Computed values

Sr₄HfPbO₈ (space group P2/m, no. 10), applied [001]–[010] shear of +4.5%; r2SCAN meta-GGA; elastic strain energy 6.158 meV/atom; shear stress 2.875 GPa
C15 ZrCr₂ (space group Fd3̄m, no. 227); DFT (PBEsol); DOS within ~0.2 eV of E_F 0.681 states/eV per atom
Al₄AsSbBi₂ (space group P2/m, no. 10), at 1 GPa; DFT (PBEsol) (remark: without LO-TO splitting); highest Γ-point phonon frequency 275 cm-1
LaCdAsO (space group P4/nmm, no. 129); DFT-LDA; hole effective mass m_h* harmonically averaged over directions 0.278 m_e